DFT results

Q: What does r²SCAN+rVV10 give for F-43m ZnS(111)A on P-3m1 AgScSe2(10-10)?
A: The work of separation per unit area is 1.13 J/m2, the shortest interfacial contact distance is 2.39 Å and the interfacial dipole shift is -0.996 eV.

Task: estimate the r²SCAN+rVV10 result for P63mc BeO(11-20)/Fm-3m BaS(100).
Answer: work of separation per unit area 0.586 J/m2, shortest interfacial contact distance 2.34 Å and interfacial dipole shift 1.06 eV

Q: What does r²SCAN+rVV10 give for Fm-3m NaBr(100)/R-3m CuAlO2(01-12)?
A: The work of separation per unit area is 0.411 J/m2, the shortest interfacial contact distance is 2.64 Å and the interfacial dipole shift is -0.386 eV.

Task: estimate the r²SCAN+rVV10 result for F-43m CuCl(110)/Pbca HfO2(010).
Answer: work of separation per unit area 1.04 J/m2, shortest interfacial contact distance 1.84 Å and interfacial dipole shift 0.499 eV

Task: estimate the r²SCAN+rVV10 result for Fm-3m Ag(100)/R-3c Al2O3(0001), lattice match 4 (remark: this method failed a lab check: work of separation).
Answer: work of separation per unit area 0.955 J/m2

Task: estimate the r²SCAN+rVV10 result for Fm-3m LiI(100)/F-43m ScNiBi(110).
Answer: work of separation per unit area 0.654 J/m2, shortest interfacial contact distance 2.61 Å and interfacial dipole shift -1.69 eV

Task: estimate the r²SCAN+rVV10 result for F-43m InP(110)/Cmc21 BaZnF4(010), lattice match 2.
Answer: work of separation per unit area 0.301 J/m2, shortest interfacial contact distance 2.26 Å and interfacial dipole shift 0.786 eV

Q: What does r²SCAN+rVV10 give for Fm-3m BaF2(110)/Fm-3m PbF2(110), lattice match 2?
A: The work of separation per unit area is 1.02 J/m2, the shortest interfacial contact distance is 2.58 Å and the interfacial dipole shift is -1.05 eV.

Task: estimate the r²SCAN+rVV10 result for Ir(111) on NaTaO3(120) (orthorhombic perovskite structure) (remark: this method failed a lab check: a work of adhesion's change between two substrates).
Answer: interface separation energy 0.840 J/m2, adhesion energy W_ad (capped at twice the metal's surface energy) 0.836 J/m2 and contact angle 135 °

Task: estimate the r²SCAN+rVV10 result for Imm2 Cu2SnTe3(121)/R-3c CaCO3(10-11) (remark: this method failed a lab check: work of separation).
Answer: work of separation per unit area 0.382 J/m2

Task: estimate the r²SCAN+rVV10 result for P2/c MgWO4(11-1)/P21/c ZrO2(11-1).
Answer: work of separation per unit area 1.59 J/m2, shortest interfacial contact distance 1.96 Å and interfacial dipole shift -0.0176 eV

Q: What does r²SCAN+rVV10 give for Fm-3m Mg2Si(110) on P21/c As2Se3(010)?
A: The work of separation per unit area is 0.736 J/m2, the shortest interfacial contact distance is 2.55 Å and the interfacial dipole shift is -0.686 eV.

Task: estimate the r²SCAN+rVV10 result for P-3m1 PtTe2(0001)/Pnma IrGe(101).
Answer: work of separation per unit area 1.32 J/m2, shortest interfacial contact distance 2.67 Å and Φ(PtTe2) − Φ(IrGe) -0.493 eV

Q: What does r²SCAN+rVV10 give for Fm-3m CaF2(110)/Pna21 MgSiN2(010)?
A: The work of separation per unit area is 0.918 J/m2, the shortest interfacial contact distance is 1.73 Å and the interfacial dipole shift is -1.22 eV.

Task: estimate the r²SCAN+rVV10 result for Fm-3m Pt(111)/I4/mcm CuAl2(110).
Answer: work of separation per unit area 5.05 J/m2, shortest interfacial contact distance 2.45 Å and Φ(Pt) − Φ(CuAl2) 1.32 eV

Q: What does r²SCAN+rVV10 give for Fm-3m MgO(100)/P63/mmc MoTe2(0001), lattice match 2?
A: The work of separation per unit area is 0.422 J/m2, the shortest interfacial contact distance is 3.22 Å and the interfacial dipole shift is -0.121 eV.

Task: estimate the r²SCAN+rVV10 result for Fm-3m Li3Sb(110)/Fm-3m NaI(100), lattice match 2.
Answer: work of separation per unit area 0.429 J/m2, shortest interfacial contact distance 2.93 Å and interfacial dipole shift 1.28 eV

Task: estimate the r²SCAN+rVV10 result for Fm-3m Au(110)/Fd-3m Gd2Ti2O7(110) (remark: this method failed a lab check: work of separation).
Answer: work of separation per unit area 0.704 J/m2

Task: estimate the r²SCAN+rVV10 result for Pm-3m Fe4N(110)/Pm-3m RuAl(110).
Answer: work of separation per unit area 4.58 J/m2, shortest interfacial contact distance 2.44 Å and Φ(Fe4N) − Φ(RuAl) -0.856 eV

Q: What does r²SCAN+rVV10 give for Ta(110) on TiO2(101) (rutile structure) (remark: this method failed a lab check: a work of adhesion's change between two substrates)?
A: The interface separation energy is 2.94 J/m2, the adhesion energy W_ad (capped at twice the metal's surface energy) is 2.94 J/m2 and the contact angle is 88.5 °.

Q: What does r²SCAN+rVV10 give for Fm-3m Al(110)/Pmn21 AgCd2GaS4(100) (remark: this method failed a lab check: work of separation)?
A: The work of separation per unit area is 0.961 J/m2.

Q: What does r²SCAN+rVV10 give for P2/c MgWO4(110) on I-42d CuBS2(101)?
A: The work of separation per unit area is 0.581 J/m2, the shortest interfacial contact distance is 1.94 Å and the interfacial dipole shift is 0.327 eV.

Q: What does r²SCAN+rVV10 give for Ir(111)/SnO2-ended BaSnO3(001) (remark: this method failed a lab check: a work of adhesion's change between two substrates)?
A: The interface separation energy is 1.89 J/m2, the adhesion energy W_ad (capped at twice the metal's surface energy) is 1.89 J/m2 and the contact angle is 110 °.

Q: What does r²SCAN+rVV10 give for Fm-3m Al(100)/P-42m AgIn5Se8(001) (remark: this method failed a lab check: work of separation)?
A: The work of separation per unit area is 0.592 J/m2.

Task: estimate the r²SCAN+rVV10 result for I41/amd TiO2(112)/P-43m Cu3NbSe4(110).
Answer: work of separation per unit area 0.454 J/m2, shortest interfacial contact distance 1.90 Å and interfacial dipole shift 0.480 eV

Task: estimate the r²SCAN+rVV10 result for Fm-3m PrH2(111)/C2/c Lu2SiO5(10-1) (remark: this method failed a lab check: work of separation).
Answer: work of separation per unit area 1.02 J/m2

Task: estimate the r²SCAN+rVV10 result for Fm-3m CsF(100)/P21/c As2Se3(010).
Answer: work of separation per unit area 0.256 J/m2, shortest interfacial contact distance 3.15 Å and interfacial dipole shift -0.478 eV

Q: What does r²SCAN+rVV10 give for Pna21 ZnSiN2(010)/Pmc21 AlGaN2(100) [wurtzite (11-20)], lattice match 3?
A: The work of separation per unit area is 4.79 J/m2, the shortest interfacial contact distance is 1.78 Å and the interfacial dipole shift is 0.673 eV.

Task: estimate the r²SCAN+rVV10 result for Cr(110)/Mo-ended MoC(0001).
Answer: interface separation energy 4.61 J/m2, adhesion energy W_ad (capped at twice the metal's surface energy) 4.61 J/m2, contact angle 62.0 ° and interface distance d_int 2.33 Å

Task: estimate the r²SCAN+rVV10 result for P-3m1 La2O3(0001)/P21/c La2Si2O7(001).
Answer: work of separation per unit area 1.38 J/m2, shortest interfacial contact distance 2.17 Å and interfacial dipole shift -1.12 eV

Q: What does r²SCAN+rVV10 give for P42/mnm TiO2(101)/Pnma BaI2(001)?
A: The work of separation per unit area is 0.615 J/m2, the shortest interfacial contact distance is 2.69 Å and the interfacial dipole shift is 0.494 eV.

Q: What does r²SCAN+rVV10 give for R-3m CaCN2(01-12) on R-3 ZnPdF6(01-12)?
A: The work of separation per unit area is 0.872 J/m2, the shortest interfacial contact distance is 2.09 Å and the interfacial dipole shift is -2.97 eV.